{"formula": "wurtzite GaN", "case": "F-P pair (F_i–P_N), charge 0, spin 1/2, about Cs symmetry, nucleus: Ga with 3 N at 1.94 Å and 1 P at 2.25 Å, 2.25 Å from the atom with the most spin, mean of 2 alike", "xc": "r2SCAN on HSE06 geometries", "remark": "this charge is never the stable one; the isotropic part lacks core polarization; in a test radical the isotropic part was over 25% off the all-electron value", "A_iso(⁶⁹Ga) [MHz]": -13.8, "Ga-69 dipolar hyperfine constant A_dip (A∥ = A_iso + 2A_dip) [MHz]": 2.66}
{"formula": "beta-Ga2O3", "case": "vacancy-N pair (V_Ga–N_O), charge -1, spin 1/2, on the Ga site with 4 O at a mean 1.84 Å and the O site with 3 Ga at a mean 1.87 Å, about C1 symmetry, nucleus: Ga with 5 O at 1.92 to 2.01 Å and 1 N at 2.12 Å, part of the defect, 2.12 Å from the atom with the most spin", "xc": "DFT-HSE06", "remark": "this charge is never the stable one; the isotropic part lacks core polarization", "A_iso(⁶⁹Ga) [MHz]": -51.6, "Ga-69 dipolar hyperfine constant A_dip (A∥ = A_iso + 2A_dip) [MHz]": -0.48}